Calculated properties

* double perovskite Sr2AlTaO6 (Fm-3m), Lu substituting for Sr, 1 in 8: HSE06 computed largest gap near E_F 5.061 eV, computed gap between the highest occupied and lowest unoccupied levels 0.000 eV
* Mg4SnGeO8 (Cm): rigid-ion Morse (force field) atomic volume 10.2 A^3/atom